[PET-OMAD-S (machine-learned potential)] orthorhombic Y₄IrTe₃ in Cmmm, P2/m order (remark: doubtful: a label or description may not fit the structure that was computed): energy relative to the Cmmm ordering = 0.000 meV atom⁻¹
[r²SCAN] orthorhombic ordered Ba₀.₂₅Ca₀.₇₅S in Cmmm, Imma order: energy relative to the Cmmm ordering = -0.005 meV atom⁻¹